| compound | space group | system | functional | result |
|---|---|---|---|---|
| MgAl3 | Cmmm | +3% biaxial strain in the (001) plane | r²SCAN | average DOS within approximately ±0.2 eV of the Fermi level 0.373 states/eV per atom; mean in-plane stress σ$_{∥}$ (positive = tensile) 2.805 GPa |
| Ba2ZrHfO6 | P4/mmm | - | MACE-MPA-0 (machine-learned potential) | formation energy per atom -3.45 eV/atom |